Simulation summary

cubic Sr2Rh [Fm-3m], (110) face, outermost layer a half-occupied layer of Sr2Rh, subsurface Sr2Rh; r²SCAN; surface relaxation Δz of the outer Rh atoms (relative to the slab center, outward positive): -0.40 angstrom; surface relaxation Δz of the outer Sr atoms (relative to the slab center, outward positive): -0.18 angstrom